DFT results

formula  system  method  remark  result
one N atom replacing one O atom in a-InGaZnO4  O site originally coordinated by three In (2.06, 2.21, 2.24 Å) and one Zn (2.16 Å)  HISS  a learned potential made the glass; not checked against measurements, and a related check on crystals missed; one site in one model; includes a lasting rearrangement of the glass  transition level below conduction band (+1/-1) 1.73 eV; transition level above valence band (+1/-1) 1.72 eV
the reaction MoO2I* → MoOI* + O* on Si-terminated hexagonal MoSi2(10-11)  -  harmonic transition-state theory on optB88-vdW//rev-vdW-DF2  the same calculation in rev-vdW-DF2 missed its lab check on barriers; no saddle, as the path falls straight to the products  log10 of the forward rate constant in s⁻¹ (200 °C) 3.8; log10 of the forward rate constant in s⁻¹ (300 °C) 5.4; log10 of the forward rate constant in s⁻¹ (400 °C) 6.4; log10 of the backward rate constant in s⁻¹ (300 °C, per site at unit coverages) 4.5
monoclinic HfO2  Mo substituting for Hf, charge -2, spin 1, about C1 symmetry, nucleus: Hf with 7 O at 1.99 to 2.28 Å, 3.93 Å from the atom with the most spin  HSE  hardly checked against measurements for such a metal; this charge is never the stable one; the isotropic part lacks core polarization  isotropic ¹⁷⁷Hf hyperfine coupling a 4.66 MHz; axial ¹⁷⁷Hf hyperfine coupling b (A∥ = a + 2b) 0.30 MHz
CF3 adsorbed on α-quartz SiO2(0001) with 9.7 geminal silanols per nm²  coverage 0.70 per nm², intact  ωB97M-V//r²SCAN+rVV10  the same calculation in r2SCAN+rVV10 missed its lab check  adsorption energy (negative if bound) -0.21 eV
the aqueous equilibrium [MoF4(H2O)2]⁻ + F⁻ ⇌ [MoF5(H2O)]²⁻ + H2O  -  ωB97M-V/SMD//B3LYP-D4 with no outer waters  this method missed its lab check; the method's mean absolute error on like measurements is 8.1 log units  log10 of the binding constant at 25 °C 10.9; standard Gibbs energy of reaction at 25 °C -62.3 kJ/mol
OH adsorbed on the (110) face of molybdenum already covered with 2.3 cyclopentadienyl ligands per square nanometer  lateral cell area: 1.75 nm²  rev-vdW-DF2  this method missed its lab check on clean surfaces  formation energy (against H2O(g) and H2(g)) -1.27 eV
beta-Si3N4  C–C complex (C_{Si}–C_{Si}), charge -1, spin 1/2, about C1 symmetry, nucleus: N with 1 C at 1.45 Å and 2 Si at 1.75 to 1.77 Å, 1.45 Å from the atom with the most spin  PBEsol on HSE06 geometries  this charge is never the stable one  isotropic ¹⁴N hyperfine coupling a 2.92 MHz; axial ¹⁴N hyperfine coupling b (A∥ = a + 2b) 4.36 MHz; quadrupole coupling eQVzz/h of ¹⁴N -3.00 MHz; net spin on the atom (in its Voronoi cell) 0.090 electrons
single Cu atom on freestanding pristine monolayer 1H-MoTe2  -  rev-vdW-DF2 on r²SCAN+rVV10 geometries  not checked against measurements; a trap on the path costs more to leave  barrier to pass through the sheet from where it lands 0.66 eV
otherwise H-covered Si(001)-2×1, strained by −3.0% in its plane  reaction Cl* + H* → HCl(g) (recombinative desorption) with one atom from each of two neighbouring top atoms that aren't dimerised (SiH-Cl and SiH-H), 2.22 nm² cell  RPBE//r²SCAN+rVV10  r2SCAN+rVV10 missed its lab check on barriers; a lower path may exist  activation barrier 1.90 eV; reverse barrier (from the adsorbed products) 1.53 eV
a-GaZnO (Ga:Zn = 1:2)  O atom (bonded to 2 Ga and 1 Zn; 2.70 Å from the defect) at interstitial H (charge +1; as a hydroxyl; nearest metals Ga at 2.4 Å, Zn at 2.5 Å, Zn at 2.5 Å, Zn at 2.6 Å and Zn at 2.8 Å)  LAK on r²SCAN geometries  such values missed their lab check; a learned potential made the glass; includes a lasting rearrangement of the glass  quadrupole coupling C_Q of ¹⁷O 3.91 MHz
gas-phase protolysis Rh(C2H4)2(acac) + CH3OH → Rh(C2H4)2(CH3O) + Hacac  Hacac: acetylacetone (enol), acac: acetylacetonate  PBE0-D3(BJ)//ωB97X-D3(BJ)  the same calculation in ωB97M-V missed its lab check on transition metals' reaction enthalpies  reaction enthalpy at 298 K 123.7 kJ/mol
reaction Ru(C6H6)(tmm)(g) + 4 CH3CH(CH3)OH(g) → Ru(s) + 4 CH3C(CH3)O(g) + 5 C2H4(g)  tmm: trimethylenemethane  r²SCAN+rVV10//rev-vdW-DF2  this method missed its lab check, putting depositions too far uphill  electronic reaction energy 2.88 eV; reaction free energy with each gas at 1 bar (200 °C) -1.21 eV; reaction free energy with each gas at 1 bar (300 °C) -1.97 eV; reaction free energy with each gas at 1 bar (400 °C) -2.71 eV
rutile-type TiO2–ZrO2 superlattice with (100) interfaces  period of 2 + 2 cation planes, relaxed to zero stress, Pc symmetry, axes referred to ideal rutile  GGA-PBEsol  the same calculation in PBEsol on the r2SCAN+rVV10 structure missed its lab check  optical permittivity along a 5.80; optical permittivity along b 5.88; optical permittivity along c 6.15
GaN  P–H complex (P_{N}–H_{i}), charge 0, spin 1/2, about Cs symmetry, nucleus: Ga with 4 N at 1.91 to 1.96 Å, 4.21 Å from the atom with the most spin, mean of 2 alike  r²SCAN on HSE06 geometries  this charge is never the stable one; the isotropic part lacks core polarization; in a test radical the isotropic part was over 25% off the all-electron value  isotropic ⁶⁹Ga hyperfine coupling a 39.9 MHz; axial ⁶⁹Ga hyperfine coupling b (A∥ = a + 2b) 2.42 MHz
the gas-phase dissociative ionization e⁻ + HfCl2(NEt2) → HfCl(NEt2) + Cl⁺ + 2 e⁻  -  r²SCAN-D4//ωB97X-D3(BJ)  not checked against measurements; the spin-orbit correction may lower a closed shell slightly too much  thermochemical threshold energy at 0 K 18.50 eV